MgAuGa in P-62m, at the r2SCAN equilibrium geometry by LAK -> ballistic conductance per area (across the (0001) plane) 0.547 ×10¹⁵ S/m², ballistic conductance per area (across the (10-10) plane) 0.477 ×10¹⁵ S/m², ballistic conductance per area (across the (11-20) plane) 0.479 ×10¹⁵ S/m², ballistic conductance per area (across the (10-11) plane) 0.569 ×10¹⁵ S/m²
hexafluorobutadiene adsorbed on Si(100)-(2×1), with one H on each dimer atom, coverage 0.85 per nm², intact by r2SCAN+rVV10 (remark: not checked against measurements; at best metastable, as a reacted form is lower in r2SCAN+rVV10) -> adsorption energy (negative if bound) -0.32 eV
gas-phase reaction CH3CHCHN(CH3)CH3 → CH3CHCHNCH3 + CH3 by ωB97M(2)//PBE0-D3(BJ) -> reaction enthalpy at 298 K 282.2 kJ/mol
the transition state of the gas-phase silylation SiH3N(CH3)2 + SiH4 → Si2H6 + HN(CH3)2, singlet path by ωB97X-D3(BJ) -> magnitude of the imaginary frequency 262 cm-1, total Hirshfeld charge on the first reactant's atoms 0.34 e
4H-SiC, C–O defect pair (C_Si–O_i), 4H polytype, charge 0, C1 symmetry, local vibrational mode: the 5th highest of 6, in a phonon gap by r²SCAN (remark: its lab check passed, but had no case like this) -> isotope shift of the harmonic wavenumber (¹⁸O in place of ¹⁶O at the defect's O) -1.1 cm-1, isotope shift of the harmonic wavenumber (¹³C in place of ¹²C at the defect's C) -4.0 cm-1
monoclinic HfO2 in P2_1/c, Ti–O defect pair (Ti_Hf–O_i), global-minimum configuration found for each charge state by HSE06 (remark: not checked against measurements) -> relaxation volume (charge +1, Fermi level at the valence band top) 1.7 Å³, relaxation volume (charge +1, Fermi level at the conduction band bottom) 1.7 Å³
amorphous In-Ga mixed oxide with a molar In-to-Ga ratio of 1:2, O atom (neighbours Ga at 1.82 Å (which has 4 O), Ga at 1.88 Å (4 O), In at 2.15 Å (4 O); 2.87 Å from the defect) at an O vacancy (charge +1; the missing O was bonded to 1 In and 3 Ga; nearest metals In at 2.0 Å, Ga at 2.1 Å, Ga at 2.2 Å, Ga at 2.4 Å and Ga at 3.1 Å) by HSE06 on r2SCAN geometries (remark: a learned potential made the glass; this form is never the stable one in HSE06) -> net s spin on the atom (in its PAW sphere) 0.013 electrons, net p spin on the atom (in its PAW sphere) 0.059 electrons
GaAs in F-43m, γ-line for a rigid shift of 1/2[1-10] on the (111) plane, shuffle set, 3% compressive strain normal to the slip plane, including work against the constant normal stress by r²SCAN -> slip vector length 4.008 Å
Mo(C6H6)2(a) → Mo(C6H6)(a) + C6H6(a) on hydrogen-precovered molybdenum (110) at 4.6 H nm⁻², simulation cell of 1.75 nm² in the surface plane by harmonic transition-state theory on optB88-vdW//rev-vdW-DF2 (remark: the same calculation in rev-vdW-DF2 missed its lab check on clean surfaces' barriers; a lower path, on which other bonds change too, may exist; the path may rise further; only an estimate, as no saddle converged; may be too fast, as any rise to the separated fragments isn't counted) -> log10 of the forward rate constant in s⁻¹ (200 °C) 0.4, log10 of the forward rate constant in s⁻¹ (300 °C) 2.4, log10 of the forward rate constant in s⁻¹ (400 °C) 3.9
Ni at the [1-210](10-11) STGB in hcp Ru (tilt axis [1-210], boundary plane (10-11)), replacing Ru at the most open boundary site, coverage of one solute atom per 0.66 nm² by r²SCAN (remark: this method missed its lab check) -> segregation energy from a substitutional site in bulk Ru (negative if bound) 0.10 eV
crystalline germanium (Fd-3m) with 8.1×10²⁰ cm⁻³ of boron impurities occupying 1.85% of the lattice sites, neutral dopants arranged periodically, fixed undoped r2SCAN cell, without spin-orbit interaction, E_c evaluated at L by LAK on r2SCAN geometries (remark: the same calculation in HSE06 missed its lab check) -> rise of the absorption edge 0.615 eV, optical effective mass of the holes 0.306 m_e, unscreened plasma energy 1.91 eV
gas-phase formation of SiHCl3 and SiCl(CH3)3 from SiCl4 and SiH(CH3)3 via ligand exchange by transition-state theory with Eckart tunneling on PW6B95-D3(BJ)//ωB97X-D3(BJ) (remark: not checked against measurements) -> log10 of the rate constant in cm³ molecule⁻¹ s⁻¹ (100 °C, high-pressure limit) -36.4, log10 of the rate constant in cm³ molecule⁻¹ s⁻¹ (200 °C, high-pressure limit) -31.7, log10 of the rate constant in cm³ molecule⁻¹ s⁻¹ (300 °C, high-pressure limit) -28.7, log10 of the rate constant in cm³ molecule⁻¹ s⁻¹ (400 °C, high-pressure limit) -26.5
Pca2_1 ZrO2 (001) slab in vacuum (6 cation layers), polar axis ∥ c, H2O adsorbed on both sides (2 per side per 27 Å² cell), the positive side losing 1 H⁺ per cell to the negative side by LDA on r2SCAN+rVV10 geometries (remark: not checked against measurements; sensitive to the arrangement of H) -> vacuum level at the polarization's positive face minus that at its negative face 0.46 eV
gas-phase reaction GeCl3(NMe2) → GeCl2(NMe2) + Cl by a collision-limit estimate on r2SCAN-D4//PBE0-D3(BJ) (remark: not checked against measurements) -> log10 of an upper bound on the high-pressure rate constant in s⁻¹ (200 °C) -21.3, log10 of an upper bound on the high-pressure rate constant in s⁻¹ (300 °C) -14.5, log10 of an upper bound on the high-pressure rate constant in s⁻¹ (400 °C) -9.8
dissociation step *Al(CH3)2 → *Al(CH3) + *CH3 on the (111) facet of Rh by optB88-vdW//rev-vdW-DF2 (remark: this method puts whole depositions too far uphill) -> reaction energy (each species adsorbed separately) -0.13 eV
interstitial Al in fluorinated silica glass (SiOF) containing 7% F, defect charge +3, energetically preferred site of each cell, arithmetic mean over cells by r²SCAN (remark: the glass is a bond-switching model) -> Bader charge of Al 2.60 e, net spin moment 0 μB
gas-phase reaction Al(nPr)Cl2 → AlCl2 + nPr by a collision-limit estimate on r2SCAN-D4//PBE0-D3(BJ) (remark: not checked against measurements) -> log10 of an upper bound on the high-pressure rate constant in s⁻¹ (200 °C) -13.9, log10 of an upper bound on the high-pressure rate constant in s⁻¹ (300 °C) -8.1, log10 of an upper bound on the high-pressure rate constant in s⁻¹ (400 °C) -4.0
Ca and Hf co-doped wurtzite AlN (16.7% and 16.7% of cation sites, respectively), zero external stress, single Al32Ca8Hf8N48 SQS cell, lowest-lying free (unconstrained) switching path found, 48-f.u. cell by HSE06 on r2SCAN+rVV10 geometries (remark: not checked against measurements) -> switching barrier 34.6 meV per formula unit
EtNH2 adsorbed on β-Si3N4(0001) with 6.0 NH2 and 6.0 NH per nm², undissociated, 0.67 molecules/nm² by rev-vdW-DF2//r2SCAN+rVV10 (remark: not checked against measurements) -> adsorption energy (negative if bound) -0.34 eV
amorphous SiO2 with 4.1 F per nm², etch step (*O)2SiF2 + HF(g) + HF(g) → (*O)SiF3 + *OH + HF(g) (HF breaking the Si-O back bond, with a second HF as the proton's relay), at the Si that starts bonded to F at 1.56, F at 1.58, O at 1.60 and O at 1.61 Å, whose 1.61 Å bond breaks, 1.45 nm² cell by r2SCAN+rVV10 (remark: one edge is a state of the slab's back; one patch of a glass that a learned potential made; one site of one small amorphous model; the surface is metastable, as it has a lower form) -> lowest unoccupied level of the slab (after the step, with any gaseous product gone, relative to vacuum) -2.25 eV
gas-phase reaction between WOF4 and atomic H yielding WOF3 and HF by abstraction by CCSD(T)//ωB97X-D3(BJ) (remark: the same calculation in ωB97M-V missed its lab check on transition metals' reaction enthalpies; strong spin-orbit coupling is left out) -> reaction enthalpy at 298 K -26.5 kJ/mol
reaction Ir(acac)(CO)2* → Ir(CO)2* + acac* on Si-terminated IrSi(011) (axes b < a < c), acac: acetylacetonate by harmonic transition-state theory on RPBE//rev-vdW-DF2 -> log10 of the forward rate constant in s⁻¹ (200 °C) 13.0, log10 of the forward rate constant in s⁻¹ (300 °C) 13.1, log10 of the forward rate constant in s⁻¹ (400 °C) 13.1, log10 of the backward rate constant in s⁻¹ (300 °C, per site at unit coverages) 4.3, log10 of the reaction probability per collision from the gas (300 °C) -0.4
gas-phase reaction HfI4 + Si(OH)2(OSiH3)2 → Hf(OSi(OH)(OSiH3)2)I3 + HI, second reactant: a molecular model of a geminal silanol; surface modeled: silica by ωB97M-V//ωB97X-D3(BJ) (remark: not checked against measurements; another of the model's groups binds in the highest saddle, which may lie too low) -> activation enthalpy at 298 K (from separated reactants, singlet path) -25.4 kJ/mol
gas-phase dissociative ionization e⁻ + ZrPhCl3 → ZrCl3 + Ph⁺ + 2 e⁻ by ωB97M-V//ωB97X-D3(BJ) (remark: not checked against measurements) -> thermochemical threshold energy at 0 K 11.49 eV
one F atom replacing one O atom in amorphous In-Ga-Zn oxide (In:Ga:Zn atomic ratio 1:2:1), on a host O site, original nearest neighbours Ga (1.82 Å), Ga (1.90 Å) and In (2.20 Å) by HSE06 (remark: a learned potential made the glass; not checked against measurements; one site in one model; the ion has left its site, so it's more like an interstitial near a neutral vacancy) -> transition level below conduction band (+1/-1) -0.67 eV
gas-phase dissociation InMe(OSiMe3) → In(OSiMe3) + CH3 by ωB97M-V//ωB97X-D3(BJ) (remark: not checked against measurements) -> bond dissociation energy at 0 K 0.57 eV
reaction CH3NC(CH3)NC* + O* → CH2NC(CH3)NC* + OH* on the Ir(111) surface by harmonic transition-state theory on rev-vdW-DF2 (remark: this method missed its lab check on barriers) -> log10 of the forward rate constant in s⁻¹ (200 °C, per site at unit coverages) 1.4, log10 of the forward rate constant in s⁻¹ (300 °C, per site at unit coverages) 3.4, log10 of the forward rate constant in s⁻¹ (400 °C, per site at unit coverages) 4.8, log10 of the backward rate constant in s⁻¹ (300 °C, per site at unit coverages) 2.1
(01-12) InF3, reaction In(NMe2)2* + F* + HNMe2(g) → In(NMe2)3* + HF(g) at a top In atom (originally bonded to 6 F), lateral cell area of 1.17 nm² by rev-vdW-DF2//r2SCAN+rVV10 (remark: not checked against measurements; a state may be metastable) -> reaction energy of the ligand's uptake 0.60 eV
vapor-phase ZnCl2(AsH3) splitting into neutral ZnCl2 and AsH3 fragments by CCSD(T)//ωB97X-D3(BJ) (remark: not checked against measurements) -> bond dissociation energy at 0 K 0.28 eV
C in Fd-3m, cleavage on the (100) plane, cut between atomic planes 0.89 Å apart by r²SCAN (remark: on a k-mesh that may miss the band edges) -> theoretical band gap (rigidly separated, far apart) 0.00 eV
combined attack of HF and H3O⁺ on a SiF3-OSiH3 cluster representing SiO2 with Si–O bond rupture in aqueous medium, explicit solvation by 3 extra waters, 1 molar etchant in preassociated form, associative channel, distinct from the lowest channel identified by r2SCAN-D4/SMD//B3LYP-D4 (remark: this method missed its lab check) -> Gibbs energy barrier at 25 °C (largest rise from the reactants or any minimum reached first) 47.5 kJ/mol
zincblende Ge0.5Si0.5, Pt-on-Si substitution (PtSi), ordered model, charge q = 0 by r2SCAN + T-matrix and Boltzmann transport (remark: this method missed its lab check; may not be converged in the phonon mesh; rough, as its electronic state depends on the k-points; the real, disordered material conducts heat much less well; rough, as an atom is too loosely held to be harmonic) -> threshold defect concentration (lowering the lattice thermal conductivity at 300 K by 10%) 3.7e+17 cm⁻³, threshold defect concentration (lowering the lattice thermal conductivity at 300 K by 50%) 7.6e+18 cm⁻³